Simulation summary

single Ru adatom on W(110) with 0.25 ML Au substituted into the top layer
functional: transition-state theory on RPBE with r2SCAN+rVV10's prefactor
remark: not checked against measurements; the adatom is metastable, as it's lower once it enters or rearranges the surface; the added element's arrangement is assumed
surface-diffusion hop rate per path, lowest-barrier direction, 25 °C: 2.2e-15 s⁻¹
surface-diffusion hop rate per path, lowest-barrier direction, 100 °C: 6.1e-10 s⁻¹
surface-diffusion hop rate per path, lowest-barrier direction, 250 °C: 0.0010 s⁻¹
surface-diffusion hop rate per path, lowest-barrier direction, 400 °C: 2.8 s⁻¹